FeSc3O6 (No. 5) / r2SCAN+U / volume per atom: 11.5 Å^3/atom